DFT results

With r²SCAN, we obtain for chalcopyrite BeSnP2 a number of electrons in occupied 5s states per Sn atom of 1.3, a centre of gravity of the occupied Sn 5s states with respect to the top of the valence band of -8.00 eV, a number of electrons in occupied 5p states per Sn atom of 2.2, a number of electrons in occupied 3p states per P atom of 3.6 and a centre of gravity of the occupied P 3p states with respect to the top of the valence band of -3.02 eV.
With r²SCAN, we obtain for V4Cr3Ru (space group Pmmm) a net spin moment of 0.2 μ_B/atom.